Computed values

amorphous HfO2 with 6.7 OH per nm², full inhibitor layer of iodoethane (bound by EtI → C2H5* + I*), 1.19 nm² cell, 1.7 molecules per nm²
functional: HSE06-D3(BJ)//r²SCAN+rVV10
remark: r2SCAN+rVV10 missed its lab check on layers' densities and losses; one patch of a glass that a learned potential made
reaction energy per molecule, averaged over the layer: -1.51 eV
re-adsorption reaction energy of the least strongly bound molecule: -1.56 eV

amorphous SiO2 with 4.1×10¹⁴ OH/cm², full inhibitor layer of chlorotrimethylsilane (bound by SiMe3Cl + H* → SiC3H9* + HCl), 1.45 nm² slab cell, inhibitor loading 2.8 molecules/nm²
functional: r²SCAN+rVV10
remark: this method missed its lab check on layers' densities and losses; one patch of a glass that a learned potential made; the slab has a lower form; this layer may not form
reaction energy per molecule, averaged over the layer: -0.17 eV
re-adsorption reaction energy of the least strongly bound molecule: 0.05 eV

W(110)-(2×1)-O (0.5 ML, threefold hollow sites), full inhibitor layer of (dimethylamino)trimethylsilane (bound by SiMe3(NMe2) → SiC3H9* + C2H6N*), 1.70 nm² slab cell, inhibitor loading 1.2 molecules/nm²
functional: RPBE//r²SCAN+rVV10
remark: r2SCAN+rVV10 missed its lab check on layers' densities and losses; sensitive to the site
reaction energy per molecule, averaged over the layer: 0.43 eV
re-adsorption reaction energy of the least strongly bound molecule: 0.72 eV

bare ruthenium(0001), full inhibitor layer of C6H6 (bound by C6H6 → C6H6*), 1.57 nm² slab cell, inhibitor loading 2.5 molecules/nm²
functional: optB88-vdW//r²SCAN+rVV10
remark: r2SCAN+rVV10 missed its lab check on layers' densities and losses
reaction energy per molecule, averaged over the layer: -1.84 eV
re-adsorption reaction energy of the least strongly bound molecule: -1.54 eV

amorphous Al2O3 with 7.2×10¹⁴ OH/cm², full inhibitor layer of dichlorodimethylsilane (bound by SiMe2Cl2 + H* → SiC2H6Cl* + HCl), 1.11 nm² slab cell, inhibitor loading 3.6 molecules/nm²
functional: r²SCAN+rVV10
remark: this method missed its lab check on layers' densities and losses; one patch of a glass that a learned potential made; the slab has a lower form
reaction energy per molecule, averaged over the layer: -0.44 eV
re-adsorption reaction energy of the least strongly bound molecule: 0.04 eV

amorphous TiO2 with 4.1×10¹⁴ OH/cm², full inhibitor layer of aniline (bound by aniline + OH* → C6H6N* + H2O), 1.46 nm² slab cell, inhibitor loading 2.7 molecules/nm²
functional: r²SCAN+rVV10
remark: this method missed its lab check on layers' densities and losses; one patch of a glass that a learned potential made; the full layer is unfavourable at 200 °C and 100 Pa
reaction energy per molecule, averaged over the layer: 0.32 eV
re-adsorption reaction energy of the least strongly bound molecule: 0.28 eV

bare copper(111), full inhibitor layer of acetylacetone (enol) (bound by Hacac → C5H7O2* + ½ H2), 1.48 nm² slab cell, inhibitor loading 2.7 molecules/nm²
functional: optB88-vdW//r²SCAN+rVV10
remark: r2SCAN+rVV10 missed its lab check on layers' densities and losses
reaction energy per molecule, averaged over the layer: -0.50 eV
re-adsorption reaction energy of the least strongly bound molecule: -0.50 eV

bare molybdenum(110), full inhibitor layer of pinacolborane (bound by HBpin → BC6H12O2* + ½ H2), 1.54 nm² slab cell, inhibitor loading 2.6 molecules/nm²
functional: r²SCAN+rVV10
remark: this method missed its lab check on layers' densities and losses; this form may be reached only by further steps
reaction energy per molecule, averaged over the layer: -2.12 eV
re-adsorption reaction energy of the least strongly bound molecule: -2.15 eV

hydroxylated rutile SnO2(110), with 4.7 terminal OH and 4.7 bridging OH per nm², full inhibitor layer of butanethiol (bound by BuSH + OH* → C4H9S* + H2O), 1.29 nm² cell, 3.1 molecules per nm²
functional: r²SCAN+rVV10
remark: this method missed its lab check on layers' densities and losses; this layer may not form
reaction energy per molecule, averaged over the layer: -0.21 eV
re-adsorption reaction energy of the least strongly bound molecule: -0.11 eV

OH-terminated wurtzite ZnO(0001) with a bridging hydroxyl density of 5.6 nm⁻², full inhibitor layer of butanethiol (bound by BuSH + OH* → C4H9S* + H2O), 1.44 nm² slab cell, inhibitor loading 5.5 molecules/nm²
functional: optB88-vdW//r²SCAN+rVV10
remark: r2SCAN+rVV10 missed its lab check on layers' densities and losses
reaction energy per molecule, averaged over the layer: -0.96 eV
re-adsorption reaction energy of the least strongly bound molecule: -1.02 eV